First-principles data

Crystal  System  Functional  Remark  Excess stress per surface in the direction of the 5.71 Å cell edge (positive values tensile) [N/m]  Excess stress per surface transverse to the 5.71 Å cell edge (positive values tensile) [N/m]  Absolute excess shear stress per surface along the 5.71 Å lattice vector [N/m]
vacuum-separated HfO2 (101) slab containing 3 cation planes and constructed from the nonpolar orthorhombic structure (space group Pbcn)  Miller indices referred to a 4.9 × 5.7 × 5.2 Å cell, clean surface  r²SCAN+rVV10  not checked against measurements; the film left that phase as it relaxed, and what it became depends on the search  1.63  5.70  0.07